Al1 Co1 Ru1 Ta1 [P4mm, No. 99], +1.5% biaxial strain in the (001) plane
functional: r2SCAN
remark: without LO-TO splitting
highest-frequency Γ mode without LO–TO splitting: 380 cm⁻¹